{"formula": "2H-stacked MoTe₂ (P63/mmc) in which fluorine substitutes for 1% of the tellurium atoms (impurity density 2.6×10²⁰ cm⁻³)", "case": "bulk layered, fixed cell of the undoped crystal (r2SCAN+rVV10), periodic neutral dopants, mirror-only m site, SOC excluded", "xc": "LAK on r²SCAN+rVV10 geometries", "remark": "not checked against measurements; another form is close in energy, and other methods may prefer it", "scattering potential of the dopant for conduction electrons (product of cell volume and r.m.s. matrix element, wave vector change 0.71 Å⁻¹, 0.00 eV from the band edge) [eV Å³]": 26}
{"formula": "Fd-3m diamond containing 2.8×10²¹ cm⁻³ of substitutional Sn (1.56% of all C sites)", "case": "neutral dopants arranged periodically, fixed undoped r2SCAN cell, without spin-orbit interaction", "xc": "LAK on r²SCAN geometries", "remark": "not checked against measurements", "scattering potential of the dopant for conduction electrons (product of cell volume and r.m.s. matrix element, wave vector change 0.88 Å⁻¹, 0.00 eV from the band edge) [eV Å³]": 25}
{"formula": "P63mc GaN containing 1.2×10²¹ cm⁻³ of In_Ga substitutional defects (2.78% of Ga sites)", "case": "neutral dopants arranged periodically, fixed undoped r2SCAN cell, without spin-orbit interaction", "xc": "HSE06 on r²SCAN geometries", "remark": "not checked against measurements", "scattering potential of the dopant for conduction electrons (product of cell volume and r.m.s. matrix element, wave vector change 0.61 Å⁻¹, 1.21 eV from the band edge) [eV Å³]": 43}
{"formula": "3C-SiC (F-43m) with V on 1.56% of the Si sites (7.6×10²⁰ cm⁻³)", "case": "periodic array of neutral dopants, at the undoped r2SCAN lattice, site symmetry -42m, no spin-orbit coupling", "xc": "LAK on r²SCAN geometries", "remark": "not checked against measurements; another form is close in energy, and other methods may prefer it", "scattering potential of the dopant for conduction electrons (product of cell volume and r.m.s. matrix element, wave vector change 1.44 Å⁻¹, 0.00 eV from the band edge) [eV Å³]": 4}
{"formula": "BP (F-43m) with Ge on 3.12% of the B sites (1.3×10²¹ cm⁻³)", "case": "periodic array of neutral dopants, at the undoped r2SCAN lattice, no spin-orbit coupling", "xc": "HSE06 on r²SCAN geometries", "remark": "not checked against measurements", "scattering potential of the dopant for conduction electrons (product of cell volume and r.m.s. matrix element, wave vector change 0.69 Å⁻¹, 0.04 eV from the band edge) [eV Å³]": 12}